the reaction TaNCl3* → TaNCl2* + Cl* on N-terminated ε-TaN(10-11)
functional: harmonic transition-state theory on rev-vdW-DF2
remark: this method missed its lab check on barriers
log10 k_fwd (s⁻¹) at 200 °C: 12.2
log10 k_fwd (s⁻¹) at 300 °C: 12.3
log10 k_fwd (s⁻¹) at 400 °C: 12.3
log10 of the reverse reaction rate per site in s⁻¹ at unit coverages and 300 °C: 6.2

MoCl₅* dissociation to MoCl₄* + Cl* on NH/Mo(110) with 10.7 NH species/nm², surface cell area 1.12 nm²
functional: harmonic transition-state theory on r2SCAN+rVV10//rev-vdW-DF2
remark: the same calculation in rev-vdW-DF2 missed its lab check on clean surfaces' barriers; the layer rearranges into a higher form than its reference, and a lower one may exist; an adsorbed state may be short-lived; the barrier may be too high, as the path starts above the reactants' lowest state; may be too fast, as any rise to the separated fragments isn't counted
log10 k_fwd (s⁻¹) at 200 °C: -3.5
log10 k_fwd (s⁻¹) at 300 °C: -0.8
log10 k_fwd (s⁻¹) at 400 °C: 1.1